Computed values

Within HSE06 ΔSCF on r²SCAN+rVV10 geometries, an O atom (in C2CoNO3; bonded to N) of the adsorbed product of the step Co(CO)3(NO) → Co(CO)2(NO)* + CO on hydroxyl-covered monoclinic HfO<sub>2</sub>(-111) with OH densities of 2.3 nm⁻² (terminal) and 2.3 nm⁻² (bridging) (adsorption density 0.76 nm⁻²) (remark: its lab check passed, but had no case like this; the product may have lower forms; less sure, as electrons probably drifted into a level that the hole pulls down) is found to have a binding energy E<sub>b</sub> of the oxygen 1s level with respect to the vacuum level of the surface without adsorbates (calibrated to one measured line) of 538.03 eV and a ΔBE(O 1s) vs. the substrate peak of 2.83 eV.